[LAK on r2SCAN geometries] InGaZnO4 in a low-density amorphous state at 4.75 g/cm³, In atom (neighbours O at 2.08, 2.15, 2.18, 2.27 and 2.34 Å; H at 1.88 Å; nearest metal Ga at 2.97 Å; 1.88 Å from the defect) at interstitial H (charge -1; as H on metal; nearest metals In at 1.9 Å, In at 2.1 Å, In at 2.8 Å, In at 2.8 Å and Zn at 2.9 Å) (remark: such values missed their lab check, which had only other elements; a learned potential made the glass; the structure isn't a minimum in HSE06; usually not the lowest form at this charge): ¹¹⁵In nuclear quadrupole coupling constant (C_Q) = -115 MHz, quadrupole asymmetry parameter η = 0.68
[HSE06-D3(BJ)//r2SCAN+rVV10] a-Ta2O5 with a surface OH coverage of 4.7 per nm², reaction O-H* + HfCp2Cl2 → O-Hf(C5H5)Cl2* + CpH (HfCp2Cl2 = dichlorobis(cyclopentadienyl)hafnium), cell footprint 1.27 nm² (remark: not checked against measurements; one patch of a glass that a learned potential made; the slab has a lower form): reaction energy from the separated reactants to the adsorbed products = -1.63 eV, reaction energy from the separated reactants to the separated products = -0.93 eV, desorption energy E_des of the gas-phase product = 0.69 eV